Computed values

PBEsol+DMFT run on Co3Rh (110) (P4/mmm), film 5.4 angstroms in thickness finished: calculated band gap = 0.00 eV
r2SCAN+rVV10 run on SnGeIn4Te8 (C2/m), ultrathin sheet, 2L (remark: doubtful: the cells may differ in a second way, such as a distortion that only some of them made, so their differences needn't come from the stated change) finished: calculated band gap = 0.17 eV
GGA-PBEsol run on Al2Ag2Y (110) (P4/nmm), film 4.2 angstroms in thickness finished: calculated band gap = 0.00 eV
HSEsol run on Sn7Au2Ni4, (001)-oriented film, about 8 Å thick, orientation given in the ordered crystal's axes, with indium in place of the outermost tin finished: calculated band gap = 0.00 eV
HSE run on SnAg4Pd (010) (C2/m), film 6.4 angstroms in thickness finished: calculated band gap = 0.00 eV
HSE run on CoMoVTi (110) (P4mm), film 10.6 angstroms in thickness finished: calculated band gap = 0.00 eV
HISS run on Ba2Mg6Sn3 (P-62m), (10-10) surface, 22.7 Å film finished: calculated band gap = 0.00 eV
HSE run on Ag2RbCs3PAs (Pm) finished: calculated band gap = 1.59 eV
HISS run on HgIn4As4Se (R3m) finished: calculated band gap = 0.56 eV
vdW-DF-C09 run on In3Au2IrY3 (10-10) (P-62m), film 19.8 angstroms in thickness finished: calculated band gap = 0.00 eV
HSE run on In5AgMg4 (110) (P4/mmm), film 9.1 angstroms in thickness finished: calculated band gap = 0.00 eV
r²SCAN run on Fe6MgGe4 (0001) (R-3m), film 13.0 angstroms in thickness finished: calculated band gap = 0.00 eV